Simulation summary

Formula  Case  Theory  Remark  O 1s binding energy shift without final-state effects, relative to the O average in the defect-free film [eV]  Defect-induced initial-state shift in the O 1s binding energy of the same atom [eV]
amorphous InGaZnO4 generated with a cooling rate of 270 K/ps  O atom (bonded to 1 In, 1 Ga and 1 Zn; 2.59 Å from the defect) at an O vacancy holding one H (charge +1; as H on metal; the missing O was bonded to 2 In and 2 Ga; nearest metals Ga at 1.9 Å, In at 2.2 Å, Ga at 2.6 Å, In at 2.8 Å and In at 3.5 Å)  r2SCAN meta-GGA  not checked against measurements; a learned potential made the glass; without the cell's charged background, about 0.2 eV higher per unit of positive charge; with the core hole its sign may differ  -0.08  0.19